First-principles data

a free-standing Hf0.5Zr0.5O2 slab (parent phase: antipolar orthorhombic Pbca, orientation: (210), cation layers: 12) (indexed with a = 10.0 Å, b = 5.2 Å, c = 5.1 Å, alternating Hf/Zr layers, no adsorbates) was studied in one-shot HSE06 on r2SCAN+rVV10 orbitals and geometries (remark: this method missed its lab check; the k-mesh can miss a band edge), where its bulk-based ionization potential (IP) of the surface with higher E_vac equals 7.17 eV and its IP (bulk VBM, lower-vacuum-level side) equals 6.99 eV. an unsupported monoclinic θ-Al2O3(100) film (C2/m, 2 cation layers) (indices in the a, b, c = 11.8, 2.9, 5.6 Å setting, adsorbate-free) was studied in r2SCAN+rVV10 (remark: the same calculation in HSE06 missed its lab check; the k-mesh can miss a band edge), where its IP (bulk VBM, average of both sides) equals 7.11 eV. a vacuum-separated HfO2 (010) slab containing 6 cation layers and constructed from the monoclinic structure (space group P21/c) (exchange of one O for 2 F on both faces, 2 per face per 26 Å² cell) was studied in HSE06 on r2SCAN+rVV10 geometries (remark: this method missed its lab check; the k-mesh can miss a band edge), where its IP (bulk VBM, average of both sides) equals 9.93 eV. Within r2SCAN+rVV10, a free-standing (010) slab of polar orthorhombic (Pca21) ZrO2 with 12 cation layers (uncapped clean surfaces, c-axis polar) (remark: the same calculation in HSE06 missed its lab check; the k-mesh can miss a band edge) is found to have an IP (bulk VBM, average of both sides) of 7.54 eV.